Co7Ir3 [P3m1, #156], substitutional Ni on the Co site (Ni_Co) (site 6 of 7), 14.3% Ni doping
functional: GGA-PBEsol
length of lattice vector a: 2.601 Å
unit cell dimension c: 20.16 Å
average distance from the dopant site to its 12 nearest neighbors: 2.560 Å
lattice volume change on a per-atom basis: 0.123 %

PdK2Cl6 [Fm-3m, #225], substitutional Se on the Cl site (Se_Cl), 1 of 24 replaced
functional: HSEsol
theoretical energy gap between occupied and unoccupied states: 0.201 eV

PbSnSSe [Pmm2], neutral Pb vacancy, 32-atom cell
functional: r²SCAN
average outward relaxation of the first-neighbor shell around the defect: -0.005 Å
largest atomic shift in the host crystal: 0.141 Å

PdCo(10-10) [P-3m1, #164], t_film = 6.8 Å
functional: LDA
net magnetization: 1.05 μB/atom

Ni2SrGe2(100) [I4/mmm, #139], t_film = 12.4 Å
functional: GGA-PBE
work function Φ: 3.53 eV

SiSn [Cm, #8]
functional: GGA-PBEsol
DOS within ~0.4 eV of EF: 0.117 states/eV per atom

ZnCd3Se4 [P-43m, #215], substitutional S on the Se site (S_Se), 1 of 16 replaced
functional: vdW-DF-C09
remark: doubtful: it includes the strain energy of another functional's geometry
substitution energy: -0.62 eV

Mn3MgLiNaO8 [R3m, #160]
functional: GGA-PBE
average electron effective mass: 1.45 m_e

Ga2AlInO6 [R3, #146]
functional: SevenNet-l3i5 (machine-learned potential)
elastic tensor component C44: 69.71 GPa
maximum zone-centre vibrational frequency of the computational cell: 647.3 cm-1
ΔE_mix vs. R3 InGa3O6 and R3 InAl3O6: -0.226 meV/atom
Poisson's ratio from the Hill-averaged bulk and shear moduli: 0.310
longitudinal sound speed in the polycrystalline material: 7.029 km s⁻¹
isotropic aggregate VS: 3.686 km s⁻¹

Cu2CeGe2 [I4/mmm, #139]
functional: GGA-PBEsol
remark: doubtful
DOS within ~0.2 eV of EF: 1.268 states/eV per atom
spin polarization near the Fermi level: 72.95 %

Cd2HgSeTe2 [P3m1], (11-20) surface, 6.8 Å film
functional: HSEsol
valence band maximum below the vacuum level: 5.76 eV

L21 AlNi2Nb
functional: LDA
remark: doubtful: it includes the strain energy of another functional's geometry
E_form: -0.47 eV per atom